DFT results

We ran HSE06 + SOC on electrons in MoAl3 in C2/m and found that its maximum PF/τ at 600 K with a Seebeck coefficient of at least 100 μV/K in magnitude is 9.2 ×10¹⁰ W/(m K² s).
When holes in ytterbium hexaboride in Pm-3m is calculated with HSE06 + SOC, the maximum power factor divided by relaxation time at 300 K is 17 ×10¹⁰ W/(m K² s) and the maximum power factor divided by relaxation time at 600 K is 3.4 ×10¹⁰ W/(m K² s).
We ran r2SCAN + SOC on holes in Ca2BN2H in Pnma and found that its maximum PF/τ at 300 K with a Seebeck coefficient of at least 100 μV/K in magnitude is 11 ×10¹⁰ W/(m K² s).
When holes in Ba1 F6 Te1 in Fdd2 is calculated with HSE06 + SOC (remark: The holes are so heavy that they may hop rather than move in bands, which the calculation assumes), the maximum power factor divided by relaxation time at 300 K is 5.6 ×10¹⁰ W/(m K² s), the maximum power factor divided by relaxation time at 600 K is 5.2 ×10¹⁰ W/(m K² s) and the maximum power factor divided by relaxation time at 900 K is 4.8 ×10¹⁰ W/(m K² s).
We ran r2SCAN + SOC on holes in potassium orthonitrate in Pnma (remark: The holes are so heavy that they may hop rather than move in bands, which the calculation assumes) and found that its maximum power factor divided by relaxation time at 900 K is 6.0 ×10¹⁰ W/(m K² s).
We ran HSE06 + SOC on holes in Mo2 S2 Se4 Ti1 in P3m1 and found that its maximum PF/τ at 600 K with a Seebeck coefficient of at least 100 μV/K in magnitude is 10 ×10¹⁰ W/(m K² s).
We ran r2SCAN + SOC on holes in B1 Ba3 O3 P1 in P6_3/mmc and found that its maximum power factor divided by relaxation time at 900 K is 50 ×10¹⁰ W/(m K² s).
When holes in Li2Sn(OH)6 in P21/c is calculated with r2SCAN + SOC (remark: The holes are so heavy that they may hop rather than move in bands, which the calculation assumes), the maximum power factor divided by relaxation time at 300 K is 8.1 ×10¹⁰ W/(m K² s) and the maximum power factor divided by relaxation time at 900 K is 10 ×10¹⁰ W/(m K² s).